Formula	Space group	Method	Remark	Result	experiment
NaTcO(AsO4)	No. 15	r2SCAN	-	formation energy -1.7 eV/atom	-
K3Fe2GaO6	No. 4	r2SCAN	-	calculated band gap 2.6 eV	-
Pt2IrO6	No. 10	r2SCAN	-	volume 11 Å³/atom	-
LaTiO3 (lanthanum titanium trioxide)	No. 127	r2SCAN+U	-	largest atomic moment 0.60 μB; magnetisation 0.00 T; lead of parallel spins over the best other order -68.2 meV per magnetic atom	LaTiO3 (orthorhombic, Pnma): ordered moment = 0.45 μB (for Ti, 10 K); LaTiO3 (phase not stated): saturation moment per atom = 0.0014 μB (polycrystal, 4.2 K, weak ferromagnet, approximate value)
Ge3WN6	No. 156	r2SCAN	-	volume 12 Å³/atom	-
BiTa7O19	No. 188	r2SCANh	-	calculated band gap 4.3 eV	-
NaCu3Zn2Ru2O12	No. 201	r2SCAN+U	-	bulk modulus 186 GPa	-
NiPd	R-3m	r2SCAN	-	net magnetic moment 0.6 μB/atom	-
BaSb2Te4	No. 14	HSEsol	-	calculated band gap 0.8 eV	-
MnScTiO5	P21/m	r2SCAN+U	-	volume 12 Å³/atom	-
Ni3GeS5	Pbca	r2SCAN+rVV10	the magnetic order is undecided	net magnetic moment 0.2 μB/atom	-
Nb6BiSb	No. 69	HSE06	-	calculated band gap 0.0 eV	-
RaMn2N2	No. 139	r2SCAN	-	bulk modulus 90 GPa	-
CaTm4OsTe4	No. 87	r2SCAN+rVV10	-	formation energy -1.2 eV/atom	-
TiV5Ga2	No. 160	r2SCAN	-	net magnetic moment 0.1 μB/atom	-
NH4Cu2F5·NH3	No. 9	r2SCAN+rVV10	-	net magnetic moment 0.0 μB/atom	-
Mg6Ti2O9	C2/m	r2SCAN+U	-	density 3.83 g/cm³; energy above competing phases 49 meV/atom	-
La2MgSnTe6	No. 25	r2SCAN+rVV10	-	volume 32 Å³/atom	-
Au2TaF3	No. 6	r2SCAN	-	density 10.25 g/cm³; energy above competing phases 68 meV/atom; cohesive energy 4.94 eV/atom; states at Fermi level 0.16 per eV per atom	-
Y2CuFeO5	No. 157	r2SCAN+U	-	largest atomic moment 3.86 μB; magnetisation 0.00 T; lead of parallel spins over the best other order -137 meV per magnetic atom	-
(11-20) α-ferric oxide surface	No. 167	r2SCAN+U	-	surface energy 1.5 J/m2	Fe2O3 (R-3c): mean surface energy = 1.35 J/m² (300 K)
BeNiAlO4	No. 62	r2SCAN+U	-	volume 8 Å³/atom	-
MgIn2SiN4	No. 134	r2SCAN	-	net magnetic moment 0.0 μB/atom	-
ordered La2GaSb0.5P0.5	No. 38	SCAN	-	calculated band gap 0.0 eV	-
LuSc2V3Ge3	No. 71	r2SCAN	-	bulk modulus 96 GPa	-
BaGaGe	No. 156	r2SCAN	-	formation energy -0.6 eV/atom	-
Ba2CuSe3	No. 129	r2SCAN	-	formation energy -1.5 eV/atom	-
Ta2MoN5	No. 12	r2SCAN	-	volume 12 Å³/atom	-
AgBS2	No. 122	r2SCANh	-	net magnetic moment 0.0 μB/atom	-
NiZrSe5	No. 31	r2SCAN+rVV10	-	largest atomic moment 1.17 μB; magnetisation 0.00 T; size of the spin polarisation at Fermi level 0.00 %; lead of parallel spins over the best other order -56 meV per magnetic atom	-
MnCrOF2	No. 73	r2SCAN+U	-	net magnetic moment 0.0 μB/atom	-
fergusonite lanthanum niobate	No. 15	r2SCANh	-	formation energy -3.5 eV/atom	-